Simulation summary

The (101) surface of Rh5Zn4Si (P4/mmm) (11.6 Å film) was studied in PET-MAD-S 1.6 (machine-learned potential), where its surface energy σ equals 2.14 J m⁻².

Within MS1, Fe substituting for As in Ag3AsO4 (#218) (substitution level 1/4) is found to have an electronic density of states near the Fermi level (within about 0.4 eV) of 0.151 states/eV per atom, a spin polarization near the Fermi level of 61.05 %, a net magnetic moment of the simulation cell (spin only) of 2.849 μ_B and a largest atomic spin magnetic moment of 2.221 μ_B.

Within DFT-PBEsol, a (10-10) slab of La6IrSn2 (#189) (film thickness 7.3 Å) is found to have a calculated bandgap of 0.00 eV.

Ca3MgO12 (#5) was studied in DFT-PBEsol, where its directional harmonic mean hole mass ⟨1/mh*⟩⁻¹ equals 2.263 m_e and its energy relative to the composition-weighted average of CaO3 and MgO3 in their Aea2 forms equals -5.217 meV/atom.

Within DFT-PBEsol, a neutral Si interstitial in BaMg2PtSi (I4mm) (25-atom cell, from the pure elements) is found to have a formation energy of 0.67 eV.

K2HgSnTe4 (#121) was studied in DFT (r2SCAN), where its compression modulus equals 18 GPa.

A nanosheet of HfTaSe (#129) (thickness of 2 layers) was studied in rVV10, where its vacuum work function equals 4.19 eV.

Pt substituting for Co in Co2AlSi2 (P-3m1) (1 in 12) was studied in vdW-DF2, where its electronic density of states near the Fermi level (within about 0.4 eV) equals 0.341 states/eV per atom.

Within SevenNet-l3i5 (machine-learned potential), a neutral Sc vacancy (next to 2 As, 1 Ge and 3 Te) in Sc4GeAsTe2 (#10) (32-atom supercell, elemental reference states) is found to have a formation energy of 2.87 eV.

A neutral Rh vacancy (4-fold site) in Rh5GaS8 (#119) (28-atom supercell, elemental reference states) was studied in hybrid DFT (HSE06) (remark: doubtful: it includes the strain energy of another functional's geometry), where its formation energy equals -0.37 eV.

CsNa2Bi (#164) was studied in DFT-PBEsol, where its lowest zone-center optical phonon frequency (negative if imaginary) equals 27.26 cm^-1.

Within DFT (LDA), the (100) surface of LaRu2Si2N (I4/mmm) (10.2 Å film) (remark: doubtful: it includes the strain energy of another functional's geometry) is found to have a surface energy σ of 2.21 J m⁻².

The (100) surface of HgZn4Te5 (I-4m2) (6.5 Å film) was studied in DFT-PBEsol, where its ionization potential equals 5.03 eV.

Al2TeSe4 (#87) was studied in DFT-PBEsol, where its compression modulus equals 24 GPa.

Within DFT-PBEsol, Sn substituting for Si in SrAuSi (P-6m2) (1 in 8) (remark: doubtful) is found to have a substitution energy E_sub of -0.06 eV.

A neutral Hf vacancy in HfCuAl5 (#123) (28-atom simulation cell) was studied in DFT (r2SCAN), where its electronic density of states near the Fermi level (within about 0.4 eV) equals 0.350 states/eV per atom.